hybrid DFT (HSE06) run on ZrTa3Nb4 (P4/mmm), Na substituting for Zr, 1 in 4 (remark: doubtful: it includes the strain energy of another functional's geometry) finished: substitution energy = 2.64 eV
MACE-MPA-0 (machine-learned potential) run on Co-Pd-Ni compound Co₂PdNi₆ (C2/m), neutral antisite Co on the Pd sublattice, 36-atom host supercell, chemical potentials taken from the elemental phases finished: formation energy = -0.10 eV